DFT results

Fe₂PtPd (Cmmm) / r2SCAN+rVV10 / electronic DOS in a window of about ±0.4 eV centered on the Fermi energy: 0.584 states/eV per atom / spin polarization near the Fermi level: -52.85 % / maximum local spin moment: 3.173 μ_B
PtAu (P4/mmm) / GGA-PBE / electronic DOS in a window of about ±0.4 eV centered on the Fermi energy: 0.815 states/eV per atom / ΔE_mix vs. Fm-3m Pt and Fm-3m Au: 76.03 meV/atom
Rh₃Pb₂Se₂ (R-3m), Al dopant on a Pb site (Al_Pb) (6-fold site), 1 in 8 / LDA / electronic DOS in a window of about ±0.4 eV centered on the Fermi energy: 0.470 states/eV per atom
AuAlSb₄O₁₂ (P2/m), neutral Al-on-Sb antisite defect (Al_Sb) (site 1 of 2), 36-atom cell / r2SCAN+SOC / electronic DOS in a window of about ±0.4 eV centered on the Fermi energy: 0.128 states/eV per atom
1T-NbS₂ (P-3m1), neutral S self-interstitial (Sᵢ), under +1% of biaxial strain in the (0001) plane, 27-atom cell / GFN1-xTB (tight binding) (remark: doubtful: it relaxed to a cell whose proportions differ from the given one's by over 8%) / electronic DOS in a window of about ±0.4 eV centered on the Fermi energy: 0.932 states/eV per atom
Ta₂TiCN₂ (Pm) / GGA-PBEsol / electronic DOS in a window of about ±0.4 eV centered on the Fermi energy: 0.394 states/eV per atom
Sn2SSeTe2 (P3m1) / LDA / electronic DOS in a window of about ±0.4 eV centered on the Fermi energy: 0.392 states/eV per atom
1T-TaS2 (P-3m1) / PBE+D3(BJ) / electronic DOS in a window of about ±0.4 eV centered on the Fermi energy: 0.437 states/eV per atom
CSi5 (P-6m2), neutral Si-on-C antisite, 36-atom cell / GFN1-xTB (tight binding) / electronic DOS in a window of about ±0.4 eV centered on the Fermi energy: 0.134 states/eV per atom
PtPBr (P3m1), neutral Br-on-Pt antisite defect (Br_Pt), 27-atom cell / rev-vdW-DF2 (remark: doubtful: the average over energy may be far from the value at the Fermi level itself, and can even change the other way) / electronic DOS in a window of about ±0.4 eV centered on the Fermi energy: 0.182 states/eV per atom
tetragonal Pt₃Al (P4/mbm), Zn dopant on a Pt site (Zn_Pt) (site 1 of 3), 8.33% Zn / revTPSS / electronic DOS in a window of about ±0.4 eV centered on the Fermi energy: 0.369 states/eV per atom
NbWS3Se (P1), Te substituting for Se (next to 2 Nb and 1 W), 1 in 4 / rVV10 / electronic DOS in a window of about ±0.4 eV centered on the Fermi energy: 0.485 states/eV per atom
Ag3Sb (Pmmn) / GGA-PBEsol / electronic DOS in a window of about ±0.4 eV centered on the Fermi energy: 0.241 states/eV per atom
Pt₃Ni₅Ge₂Si₂ (P3m1), Zn dopant on a Pt site (Zn_Pt) (next to 3 Ge, 3 Ni, 3 Pt and 1 Si), 16.7% Zn / GGA-PBE / electronic DOS in a window of about ±0.4 eV centered on the Fermi energy: 0.421 states/eV per atom
Sn5Ge3 (P-43m), As substituting for Ge, 1 in 12 / r2SCAN+rVV10 / electronic DOS in a window of about ±0.4 eV centered on the Fermi energy: 0.119 states/eV per atom
NiSe2 (Pa-3), neutral Ni-on-Se antisite, 24-atom cell / r²SCAN / electronic DOS in a window of about ±0.4 eV centered on the Fermi energy: 0.680 states/eV per atom